First-principles data

According to vdW-DF2, CoBiS₄ in C2/m, monoclinic has a lowest optical phonon frequency at Γ (imaginary shown as negative) of 81.00 cm-1.
At the DFT-HSE06 level, RbBiIn2Cl6 in R3 shows a lowest optical phonon frequency at Γ (imaginary shown as negative) of 33.80 cm-1.
According to PET-OMAD-S (machine-learned potential), Pb₂Mg₂S₃Se in R-3m, rhombohedral (at the lattice parameters of Pb₂Cd₂S₃Se) has a lowest optical phonon frequency at Γ (imaginary shown as negative) of 43.52 cm-1.
At the rVV10 level, HfZr₂S₃Se₃ in P3m1, trigonal (at the lattice parameters of TiZr₂S₃Se₃) shows a lowest optical phonon frequency at Γ (imaginary shown as negative) of 23.47 cm-1.
According to DFT (LDA), L12 ZnPt3 in Pm-3m (on the lattice of CoPt3) has a lowest optical phonon frequency at Γ (imaginary shown as negative) of 124.3 cm-1.
According to DFT-PBEsol, Mg₅S₃SeTe in Imm2, orthorhombic (under 1 GPa) has a lowest optical phonon frequency at Γ (imaginary shown as negative) of 42.62 cm-1, a direction-averaged optical dielectric constant of 4.662 and a long-wavelength index of refraction (isotropic average) of 2.159.
At the DFT-PBEsol level, YSc₂InN₄ in I4/mmm, tetragonal shows a lowest optical phonon frequency at Γ (imaginary shown as negative) of 106.4 cm-1.
According to DFT-r2SCAN, BaMg4Sn2Si in P4/mmm has a lowest optical phonon frequency at Γ (imaginary shown as negative) of 57.32 cm-1.